Simulation summary

Within EAM (force field), Ni3PdAg [C2/c] is found to have a transverse speed of sound in a polycrystal of 1.966 km/s and an elastic Debye temperature of 278.0 K.
BaCo2N2Pd2Sr3 [Fmmm] was studied in PBEsol, where its transverse speed of sound in a polycrystal equals 2.405 km/s and its elastic Debye temperature equals 293.5 K.
Within PBEsol, Al2Ca3GaNbO14Si2 [C2] is found to have a transverse speed of sound in a polycrystal of 3.347 km/s and an elastic Debye temperature of 489.1 K.
Within HSE06, Cd3PbS4 [Pm-3m] is found to have a transverse speed of sound in a polycrystal of 2.305 km/s and an elastic Debye temperature of 273.8 K.
CdSe3TeZn3 [Cm] was studied in PBEsol, where its transverse speed of sound in a polycrystal equals 1.986 km/s and its elastic Debye temperature equals 226.2 K.
Within PBEsol, AlInS2 [C2/c] is found to have a transverse speed of sound in a polycrystal of 1.781 km/s and an elastic Debye temperature of 207.3 K.
Within PBEsol, ZnP2 [Pna21] is found to have a transverse speed of sound in a polycrystal of 3.507 km/s and an elastic Debye temperature of 432.3 K. As measured, ZnP2 (α, P41212) has a Debye temperature of 465 K.
InGa5NP4As [R3] was studied in GFN1-xTB (tight binding), where its transverse speed of sound in a polycrystal equals 2.878 km/s and its elastic Debye temperature equals 344.0 K.
As4Co3Rh [Pm] was studied in PET-OMat-S (machine-learned potential), where its transverse speed of sound in a polycrystal equals 2.863 km/s and its elastic Debye temperature equals 394.1 K.
Within PET-MAD-S 1.6 (machine-learned potential), Al3Ba2InSe4Te4 [Pm] is found to have a transverse speed of sound in a polycrystal of 1.700 km/s and an elastic Debye temperature of 174.6 K.
CdMg4S6Zn [P2/m] was studied in PBEsol, where its transverse speed of sound in a polycrystal equals 3.594 km/s and its elastic Debye temperature equals 457.3 K.
Hf2N4Zr [C2/m] was studied in SevenNet-l3i5 (machine-learned potential), where its transverse speed of sound in a polycrystal equals 3.334 km/s and its elastic Debye temperature equals 463.5 K.